DFT results

| formula | space group | case | functional | scandium heat of solution [eV] | solution energy of Sc at the solubility limit [eV] | V(cell with one Sc solute) − V(pristine cell) [Å^3] |
|---|---|---|---|---|---|---|
| cubic W$_{3}$Ti | Fm-3m, cubic | dilute Sc impurity | DFT-r2SCAN | 0.86 | 0.86 | 4.8 |
| AuCd-type IrMo | - | dilute Sc impurity | DFT-r2SCAN | -0.49 | 1.35 | 3.8 |
| monoclinic TiZr$_{5}$N$_{6}$ | C2/m, monoclinic | dilute Sc impurity | DFT-r2SCAN | -3.89 | -0.40 | 3.1 |
| CoRu | Pmma | dilute Sc solute | DFT-r2SCAN | -0.71 | 0.50 | 5.0 |